{"compound": "amorphous SiO₂ with 4.1 OH groups/nm²", "system": "C atom (in C6H20AlN3; bonded to 3 H and N; C-N 1.45 Å; one of 2 alike) of reacted Al(NMe2)3 (turned into C6H20AlN3 (with H2 from the slab, on O)), coverage 0.69 per nm²", "method": "HSE06 ΔSCF on r2SCAN+rVV10 geometries", "remark": "its lab check passed, but had no case like this; one small patch, and a learned potential made the glass; the surface is metastable, as it has a lower form; other products may be lower", "carbon 1s ionisation energy referred to the adsorbate-free surface's vacuum level after calibration against a single measured line [eV]": 291.11}
{"compound": "gas-phase reaction ReO3I → ReO3 + I", "method": "a collision-limit estimate on ωB97M(2)//PBE0-D3(BJ)", "remark": "not checked against measurements", "log10 of an upper bound on the high-pressure rate constant in s⁻¹ at 200 °C": -15.2, "log10 of an upper bound on the high-pressure rate constant in s⁻¹ at 300 °C": -9.7, "log10 of an upper bound on the high-pressure rate constant in s⁻¹ at 400 °C": -5.8}
{"compound": "In-Ga-O in the amorphous phase (In:Ga at. ratio 3:1)", "system": "O atom (neighbours In at 1.99 Å (which has 4 O), In at 2.05 Å (5 O), In at 2.13 Å (6 O); 2.01 Å from the defect) at an O vacancy (charge +2; the missing O was bonded to 3 In; nearest metals In at 2.2 Å, In at 2.3 Å, In at 2.3 Å, In at 3.6 Å and In at 3.6 Å)", "method": "r2SCAN with half a core hole", "remark": "such values missed their lab check; a learned potential made the glass", "O K-edge absorption onset shift relative to the same atom without the defect [eV]": 0.07, "change in oxygen K-edge X-ray absorption centroid energy from that of the same atom without the defect [eV]": 0.29}
{"compound": "AlMe3 adsorbed on bare Ti(0001)", "system": "coverage 0.84 per nm², intact", "method": "rev-vdW-DF2", "remark": "the program warned about an electronic state; at best metastable, as a reacted form is lower in r2SCAN+rVV10", "minimum Al-Ti distance between adsorbate Al and surface Ti [angstrom]": 2.70}